Computed values

Compound & Case & Functional & Remark & Result \\
\hline
alpha-cristobalite SiO$_2$ (101) surface, single silanol coverage 4.9 /nm² & reaction O-SiHMe2* + O3 → O-SiMe2(OOOH)* (oxidant's insertion; following O-H* + SiH2Me2 → O-SiHMe2* + H2; the grafted Si is bonded to one O of the surface), lateral cell area of 1.63 nm² & transition-state theory on rev-vdW-DF2//r2SCAN+rVV10 & not checked against measurements; one determinant describes ozone poorly & log₁₀ of the rate of crossing the barrier from the gas, per free site, in s⁻¹, at p = 1 Torr and T = 300 °C 4.7; log₁₀ of the rate of crossing the barrier from the gas, per free site, in s⁻¹, at p = 1 Torr and T = 400 °C 4.4 \\
H-terminated Si(110) (one H per surface Si atom) & etch step (*Si)(*SiH)2Si• + BCl3(g) → (*Si)(*SiH)2SiCl + BCl2(g) (the dangling bond taking Cl from BCl3), 1.25 nm² slab model & transition-state theory on rev-vdW-DF2//r2SCAN+rVV10 & r2SCAN+rVV10 missed its lab check on barriers; semilocal DFT tends to lower or remove radicals' barriers; the products lie above the transition state & base-10 logarithm of the reaction rate in s⁻¹ per unoccupied site, starting from the gaseous reactant at 1 Torr and 25 °C -9.3; base-10 logarithm of the reaction rate in s⁻¹ per unoccupied site, starting from the gaseous reactant at 1 Torr and 250 °C -4.3; base-10 logarithm of the reaction rate in s⁻¹ per unoccupied site, starting from the gaseous reactant at 1 Torr and 600 °C -1.5; log10 of the rate constant in s⁻¹ for reaction from the adsorbed state at 25 °C -3.2; log10 of the rate constant in s⁻¹ for reaction from the adsorbed state at 250 °C 3.6; log10 of the rate constant in s⁻¹ for reaction from the adsorbed state at 600 °C 7.2 \\
hydroxylated α-Al$_2$O$_3$(0001) slab carrying 15.3 bridging OH groups per square nanometre & reaction O-H* + ZnMe2 → O-ZnMe* + CH4 (first ligand exchange), lateral cell size 1.37 nm² & transition-state theory on r2SCAN+rVV10 & this method missed its lab check on barriers & base-10 logarithm of the forward reaction rate (s⁻¹ per vacant site) for the gaseous reactant at 1 Torr and 100 °C 2.3; base-10 logarithm of the forward reaction rate (s⁻¹ per vacant site) for the gaseous reactant at 1 Torr and 200 °C 2.1; base-10 logarithm of the forward reaction rate (s⁻¹ per vacant site) for the gaseous reactant at 1 Torr and 300 °C 2.0; base-10 logarithm of the forward reaction rate (s⁻¹ per vacant site) for the gaseous reactant at 1 Torr and 400 °C 2.0; log10 of the rate constant (s⁻¹) for reaction from the adsorbed state at 100 °C 4.2; log10 of the rate constant (s⁻¹) for reaction from the adsorbed state at 200 °C 6.0 \\
H-terminated Ge(111) (one H per surface Ge atom) & etch step (*Ge)GeH(OH)2 + HF(g) → *GeH + GeHF(OH)2(g) (HF breaking the last Ge-Ge back bond), 1.25 nm² slab model & transition-state theory on rev-vdW-DF2//r2SCAN+rVV10 & r2SCAN+rVV10 missed its lab check on barriers & base-10 logarithm of the reaction rate in s⁻¹ per unoccupied site, starting from the gaseous reactant at 1 Torr and 25 °C -17.4; base-10 logarithm of the reaction rate in s⁻¹ per unoccupied site, starting from the gaseous reactant at 1 Torr and 250 °C -8.8; base-10 logarithm of the reaction rate in s⁻¹ per unoccupied site, starting from the gaseous reactant at 1 Torr and 600 °C -4.2; log10 of the rate constant in s⁻¹ for reaction from the adsorbed state at 25 °C -14.8; log10 of the rate constant in s⁻¹ for reaction from the adsorbed state at 250 °C -2.9; log10 of the rate constant in s⁻¹ for reaction from the adsorbed state at 600 °C 3.4 \\
amorphous Si3N4 with 4.3 NH2 and 4.3 NH per nm² & etch step (*N)SiF3 + HF(g) → *NH + SiF4(g) (HF breaking the last Si-N back bond; once the site has reacted with 2 HF), at the Si that starts bonded to F at 1.58, F at 1.58, F at 1.58 and N at 1.67 Å, whose 1.67 Å bond breaks, 1.16 nm² cell & transition-state theory on RPBE//r2SCAN+rVV10 & r2SCAN+rVV10 missed its lab check on barriers; a higher saddle may lie on the way; its edge-sharing tetrahedra may be unusually reactive; one patch of a glass that a learned potential made; one site of one small amorphous model; the surface is metastable, as it has a lower form & base-10 logarithm of the reaction rate in s⁻¹ per unoccupied site, starting from the gaseous reactant at 1 Torr and 250 °C -6.4; base-10 logarithm of the reaction rate in s⁻¹ per unoccupied site, starting from the gaseous reactant at 1 Torr and 600 °C -2.9; log10 of the rate constant in s⁻¹ for reaction from the adsorbed state at 25 °C -10.6; log10 of the rate constant in s⁻¹ for reaction from the adsorbed state at 250 °C -0.6; log10 of the rate constant in s⁻¹ for reaction from the adsorbed state at 600 °C 4.7 \\